Calculated properties

transition-state theory on r2SCAN-D4//PBE0-D3(BJ) gives the gas-phase reaction ZrF4 + H2S → ZrF3(SH) + HF (remark: not checked against measurements; the saddle lies below the separated products; the barrier from the reactants' complex may be much higher) a log10 of the reaction frequency per molecule (s⁻¹) in 100 Pa of co-reactant at 200 °C of -2.4, a log10 of the reaction frequency per molecule (s⁻¹) in 100 Pa of co-reactant at 300 °C of -0.7 and a log10 of the reaction frequency per molecule (s⁻¹) in 100 Pa of co-reactant at 400 °C of 0.0.
LDA gives a parallel bilayer of MoSe2 in AbA AbA stacking (under a vertical pressure of 0.5 GPa, sites lettered from the bottom, anions in capitals) (remark: not checked against measurements) a generalised stacking-fault enthalpy measured from the AbA BcB registry of 95.57 meV per unit cell and a spacing of the atomic planes bounding the van der Waals gap of 3.699 Å.
ωB97M-V/C-PCM//B3LYP-D4 with no outer waters predicts that the displacement of 2 H2O from [Ni(C2H8N2)(H2O)4]²⁺(aq) by C2H8N2(aq) to form [Ni(C2H8N2)2(H2O)2]²⁺(aq) (ligand, in any protonation state: ethylenediamine) (remark: the same calculation in ωB97M-V/SMD missed its lab check) has a log K for binding at 25 °C of 14.2.
LDA predicts that bilayer HfSe2 in antiparallel alignment as it slides from the AbC AcB to the AbC BaC configuration (ε_xx = ε_yy = +4%, atomic planes listed from the bottom, A/B/C for anions and a/b/c for cations) (remark: the same calculation in r2SCAN+rVV10 missed its lab check) has a shear domain-wall width w from the Frenkel-Kontorova (FK) model of 4.44 nm.
harmonic transition-state theory on RPBE//rev-vdW-DF2 gives the reaction SiFCH3* → CH3* + SiF* on Si-terminated NiSi2(111) a log10(k_f/s⁻¹) at 200 °C of -1.3, a log10(k_f/s⁻¹) at 300 °C of 1.1, a log10(k_f/s⁻¹) at 400 °C of 2.8 and a common logarithm of the rate constant of the back reaction in s⁻¹ per site, at 300 °C and unit coverages of 0.5.
scalar-relativistic r2SCAN gives an isolated system of one neutral zirconium atom and one neutral rhenium atom (for the lowest-energy unrestricted determinant found) a number of spin-up minus spin-down electrons with the atoms 0.35 Å apart of 1, a number of spin-up minus spin-down electrons with the atoms 0.4 Å apart of 3, a number of spin-up minus spin-down electrons with the atoms 0.45 Å apart of 1, a number of spin-up minus spin-down electrons with the atoms 0.5 Å apart of 1, a number of spin-up minus spin-down electrons with the atoms 0.6 Å apart of 1 and a number of spin-up minus spin-down electrons with the atoms 0.7 Å apart of 1.
r²SCAN gives the nitrogen–hydrogen complex (N_O–H_i) in beta-gallium(III) oxide (space group C2/m) (charge state 0, at the O site coordinated by 3 Ga at 1.84–1.94 Å) (remark: such values missed their lab check, which had only other elements) a mean initial-state Ga 2p binding energy shift of 2 atoms at 2.0 Å from the defect centre, relative to the pristine crystal of -0.09 eV, an initial-state ΔBE(Ga 2p) vs. defect-free crystal (single atom at r = 2.1 Å from defect center) of -0.04 eV, a mean initial-state Ga 2p binding energy shift of 2 atoms at 2.9 Å from the defect centre, relative to the pristine crystal of 0.10 eV and an initial-state ΔBE(Ga 2p) vs. defect-free crystal (single atom at r = 3.0 Å from defect center) of 0.13 eV.
LAK on r2SCAN geometries gives a Ga atom (with a share of the trapped electrons; neighbours O at 1.82, 1.87 and 1.93 Å; nearest metal Ga at 2.34 Å; 4.9 Å from the defect) at interstitial H (charge -1; as a hydroxyl; nearest metals Ga at 2.4 Å, Zn at 2.5 Å, Zn at 2.6 Å, Zn at 2.7 Å and Ga at 2.9 Å) in amorphous In-Ga-Zn oxide (In:Ga:Zn = 1:3:6) (remark: such values missed their lab check; a learned potential made the glass; metals trap two of the electrons, and in HSE06 such forms are almost never as stable as charge +1; includes a lasting rearrangement of the glass; the sign means little, as η is near 1) a quadrupole interaction constant C_Q of the ⁷¹Ga nucleus of -20.1 MHz and an EFG asymmetry parameter η of 0.86.
ωB97X-D3(BJ) gives gaseous Mg(NMe2) (name: (dimethylamido)magnesium) a net atomic charge of magnesium in the Hirshfeld scheme of 0.39 e, a Hirshfeld (stockholder) charge on the dimethylamido moiety of -0.39 e, a Hirshfeld ρ_s(Mg) of 0.93 and a Hirshfeld spin population on the dimethylamido ligand of 0.07.
HSE06 on r2SCAN geometries gives an interstitial Na in organosilicate glass (SiCOH), CH3/Si = 1/3 (ε_F = E_g/2, referenced to the VBM) (remark: not checked against measurements; the glass is a bond-switching model) a minimum-energy charge state q of 1 e.
r2SCAN+rVV10 predicts that a gain peak (mostly the twist of NH2 bonded to Hf and N) in the infrared difference spectrum (after less before, reacting groups only, field normal to the surface, 20 cm-1 line width) of the step O-HfCl3* + N2H4 → O-HfCl2(NHNH2)* + HCl (earlier: HfCl4 binds at O-H and loses Cl as HCl) on α-cristobalite SiO2(101) with a single-silanol density of 4.9 nm⁻² (lateral cell size 1.6 nm²) (remark: such values missed their lab check in r2SCAN+rVV10; the product may have lower forms) has a harmonic normal-mode frequency of 1197 cm^-1.
PBE0-D3(BJ) predicts that gaseous AsF has an As-F bond distance, center to ligand of 1.740 Å, a q_IAO of the central As of 0.50 e and a net Bader charge on the As center of 0.68 e.
r2SCAN+rVV10//rev-vdW-DF2 gives the reaction W((CH3)3CN)2(N(CH3)2)2* → W((CH3)3CN)2(N(CH3)2)* + N(CH3)2* on W(110) (remark: the same calculation in rev-vdW-DF2 missed its lab check) a forward barrier E_a,fwd, referenced to the adsorbed reactant of 0.18 eV and an energy of the activated complex relative to the reactant in the gas phase of -5.01 eV.
r2SCAN+rVV10//rev-vdW-DF2 predicts that N2 on the Sc/Si-terminated ScSi(010) surface (c < a < b setting) (remark: the same calculation in rev-vdW-DF2 missed its lab check on binding energies) has a harmonic free energy of adsorption at 10 Pa and 200 °C of 0.41 eV, a harmonic free energy of adsorption at 10 Pa and 300 °C of 0.64 eV and a harmonic free energy of adsorption at 10 Pa and 400 °C of 0.87 eV.
HSE06 (partly with r2SCAN force constants) + T-matrix and Boltzmann transport predicts that Al on Zn's site in ZnInGaO4 (space group R3m) (ordered model, charge +1, no free-carrier scattering, averaged over directions) (remark: the same calculation in r2SCAN missed its lab check on dopants that give free carriers; the defect's scattering is probably a little low; the real, disordered material conducts heat much less well) has a defect concentration giving Δκ_L/κ_L,0 = −10% at 300 K of 1.1e+20 cm⁻³.
r2SCAN ΔSCF on r2SCAN+rVV10 geometries gives a surface O atom (bonded to H and 2 Al, and to Zn of the adsorbate; donating 2 H bonds to O; level with the adsorbate-free surface's top heavy atom) beside intact adsorbed ZnEt2 on hydroxylated α-Al2O3 (0001) facet with bridge-bonded OH at a surface concentration of 15.3/nm² (surface concentration Γ = 0.73 nm⁻²) (remark: its lab check passed, but had no case like this) an O 1s BE (vs. E_vac of the adsorbate-free surface, one-point calibration to experiment) of 535.77 eV, an O 1s binding energy shift relative to the substrate peak of 1.53 eV, an O 1s XPS shift due to initial-state effects, measured from the substrate's own peak of 1.17 eV and a core-hole screening contribution to the O 1s BE shift relative to the substrate signal of 0.36 eV.
RPBE//r2SCAN+rVV10 predicts that the reaction SiH3Cl(g) → SiH3* + Cl* (dissociative adsorption; SiH3 goes to the Ge atom and Cl to the Si atom) at neighbouring atoms of two dimers in one row (bare Si and bare Ge) on otherwise H-covered Si(001)-2×1 (2.36 nm² cell) (remark: not checked against measurements) has a precursor-state adsorption energy before reaction (negative = bound) of 0.16 eV and an E(product) − E(separated reactants) of -1.80 eV.
r2SCAN+rVV10 predicts that the reaction La* + 3 Cl* + 2 NH3(g) → La vacancy + LaCl3(NH3)2(g) at a top La atom (originally bonded to 8 Cl) on LaCl3(10-10) (lateral cell area of 1.96 nm²) (remark: not checked against measurements) has a total reaction energy per atom removed of 2.63 eV.
PBE0-D3(BJ)/SMD//B3LYP-D4 gives aqueous-phase scission of the gallium–arsenic bond in Ga(OH)2(H2O)-AsH2 (a molecular model for GaAs) by the OH⁻ ion (1 further explicit water, etchant at 1 mol/L, hydrolysis) (remark: this method missed its lab check; the change with temperature is unreliable; the metal has fewer neighbors than in many solids, so may react far more easily than its film; the metal may hold too few waters; with so few waters the separated reactants lie too high, so the etchant seems too reactive; ωB97M-V's barriers on metals are below measured ones) a log10 of the reaction rate per bond in 1/s from the Eyring equation at 80 °C with 1 M etchant of -1.1.
r2SCAN+rVV10 gives wurtzite ZnO with 4.17% Li and 4.17% B on the cation sublattice (zero stress, one Zn44Li2B2O48 special quasirandom structure (SQS)) a mean Born effective charge of zinc at right angles to the c axis of 2.07 e, a mean Born dynamical charge of Zn along [0001] or [001] (c axis) of 2.12 e, a mean Born effective charge of lithium at right angles to the c axis of 1.03 e, a mean Born dynamical charge of Li along [0001] or [001] (c axis) of 1.10 e, a mean Born effective charge of boron at right angles to the c axis of 2.66 e and a mean Born dynamical charge of B along [0001] or [001] (c axis) of 2.58 e.
ωB97M-V//ωB97X-D3(BJ) predicts that the ionizing collision of an electron with a free BH3 molecule producing BH2 + H⁺ + 2e (remark: not checked against measurements) has a 0 K thermochemical threshold energy of 17.98 eV.
r²SCAN predicts that an O atom (bonded to 1 In, 1 Ga and 2 Zn; 3.45 Å from the defect) at interstitial H (charge -1; as a hydroxyl; nearest metals Zn at 2.4 Å, Zn at 2.5 Å, In at 2.7 Å, Zn at 2.9 Å and Zn at 3.3 Å) in amorphous In-Ga-Zn oxide (In:Ga:Zn = 5:1:6) (remark: not checked against measurements; a learned potential made the glass; it may ionize in a larger cell; metals trap two of the electrons, and in HSE06 such forms are almost never as stable as charge +1; without the cell's charged background, about 0.2 eV higher per unit of positive charge; with the core hole its sign may differ) has an O 1s binding energy shift without final-state effects, relative to the O average in the defect-free film of 0.17 eV and an O 1s binding energy shift without final-state effects, relative to the same atom in the absence of the defect of 0.03 eV.
a mean-field microkinetic model on r2SCAN+rVV10//rev-vdW-DF2 (worse than guessing on published processes) gives Ru thermal ALD on Ru(0001) with RuF5 as the precursor and B2H6 as the co-reactant (doses: 10 Pa for 2 s then 100 Pa for 10 s, with 5 s purges) (remark: this model missed its lab check; self-limited growth; the outcome rests on a by-product's vapour pressure, which is very unsure) a net Ru GPC at 200 °C of 18 atoms/nm².
harmonic transition-state theory on optB88-vdW//rev-vdW-DF2 predicts that SiClOH(ads) → OH(ads) + SiCl(ads) on hexagonal MoSi2(10-11) (Si termination) (remark: the same calculation in rev-vdW-DF2 missed its lab check on barriers) has a log10(k_f/s⁻¹) at 200 °C of 10.5, a log10(k_f/s⁻¹) at 300 °C of 10.9, a log10(k_f/s⁻¹) at 400 °C of 11.2 and a common logarithm of the rate constant of the back reaction in s⁻¹ per site, at 300 °C and unit coverages of 8.5.
r²SCAN predicts that an In atom (bonded to 6 O; 3.07 Å from the defect) at interstitial H (charge -1; as H on metal; nearest metals Zn at 1.6 Å, Zn at 1.7 Å, In at 2.9 Å, In at 3.1 Å and Zn at 3.3 Å) in amorphous mixed oxide of indium, gallium and zinc in the atomic proportions 2:1:3 (remark: not checked against measurements; a learned potential made the glass; usually not the lowest form at this charge; without the cell's charged background, about 0.2 eV higher per unit of positive charge; with the core hole its sign may differ) has an In 1s binding energy shift without final-state effects, relative to the In average in the defect-free film of 0.17 eV and an In 1s binding energy shift without final-state effects, relative to the same atom in the absence of the defect of 0.14 eV.
ωB97M-V//ωB97X-D3(BJ) gives the gas-phase dissociative ionization e⁻ + COCl2 → ClCO + Cl⁺ + 2 e⁻ (remark: not checked against measurements) a 0 K thermochemical threshold energy of 16.28 eV.
optB88-vdW//rev-vdW-DF2 gives the O-covered (10.7 atoms/nm²), Al/Ni-terminated NiAl(110) surface with one N adatom added (simulation cell of 0.94 nm² in the surface plane) (remark: the same calculation in rev-vdW-DF2 missed its lab check on clean surfaces; the surface itself rearranges) a formation energy with NH3(g) and H2(g) as reference states of 0.16 eV and a ΔE_ads relative to the clean surface (positive = weaker adsorption) of -0.16 eV.
r²SCAN gives interstitial Zn in TiAlN2 (space group I41/amd) (an ordered alloy) a Bader charge on Zn of 0.62 e, an atomic magnetic moment of zinc of 0.0 μ_B, a defect relaxation volume of 20.7 Å^3, a d_min(Zn-N) of 1.86 Å, a d_min(Zn-Al) of 2.21 Å and a d_min(Zn-Ti) of 2.24 Å.
binary-encounter-Bethe (BEB) theory on Hartree-Fock orbitals with an ωB97M-V threshold gives gaseous MoO(Me-amd) (name: (N,N'-dimethylacetamidinato)oxomolybdenum) (remark: not checked against measurements; Hartree-Fock's electronic state may differ from DFT's) a total electron impact ionisation cross-section at 50 eV of 17.8 Å², a total electron impact ionisation cross-section at 70 eV of 19.2 Å², a total electron impact ionisation cross-section at 100 eV of 19.0 Å², a total electron impact ionisation cross-section at 200 eV of 15.5 Å², a total electron impact ionisation cross-section at 500 eV of 9.33 Å² and a total electron impact ionisation cross-section at 1000 eV of 5.71 Å².
r2SCAN on r2SCAN+rVV10 geometries predicts that a C atom (bonded to H and 2 C; C-C 1.38 to 1.40 Å; one of 2 alike) of gaseous benzaldehyde (one molecule in free space) has a Q_Bader of C (ground state) of -0.06 e, a Bader charge on core-ionised C, counting the hole's positive charge of -1.22 e and a max–min spread in initial-state C 1s chemical shifts among like atoms of 0.15 eV.
one-shot HSE06 on r2SCAN+rVV10 orbitals and geometries gives a freestanding (101)-oriented tetragonal Hf0.5Zr0.5O2 (P42/nmc) thin film with a thickness of 5 cation layers (indexed on a 3.6 × 3.6 × 5.2 Å cell, Hf and Zr in alternate planes, in-plane lattice relaxed, with areas as cut, bare) (remark: not checked against measurements; the k-mesh can miss a band edge) an electron affinity (EA) from the bulk conduction band minimum, higher-vacuum-level face of 2.51 eV and an electron affinity from the bulk CBM at the surface with the lower vacuum level of 2.38 eV.
r2SCAN ΔSCF on r2SCAN+rVV10 geometries predicts that a surface Hf atom (bonded to 6 O, and to N of the adsorbate; 1.5 Å below the adsorbate-free surface's top heavy atom) beside the adsorbed product of the step O-H* + O-Hf(C5H5)(NMe2)2* → (O)2Hf(C5H5)(NMe2)* + HNMe2 (earlier: HfCp(NMe2)3 binds at O-H and loses NMe2 as HNMe2) on hydroxyl-covered monoclinic HfO2(-111) with OH densities of 2.3 nm⁻² (terminal) and 2.3 nm⁻² (bridging) (surface concentration Γ = 0.76 nm⁻²) (remark: its lab check passed, but had no case like this; the product may have lower forms; less sure for a transition metal in a compound) has a Hf 4f7/2 binding energy shift relative to the substrate peak of -0.08 eV, a Hf 4f7/2 XPS shift due to initial-state effects, measured from the substrate's own peak of -0.06 eV and a core-hole screening contribution to the Hf 4f7/2 BE shift relative to the substrate signal of -0.02 eV.